Simulation summary

According to PBEsol, Ge: germanium with 3 O added, structure 7c01a7 has an E_rel (start = 0) of -0.35 eV.